PET-OMat-S (machine-learned potential) gives a Cd-on-Mg substitution (Cd(Mg)) in orthorhombic MgN3Zr2 in Pnma, orthorhombic (site fraction 1/8) a substitution energy E_sub of 3.35 eV.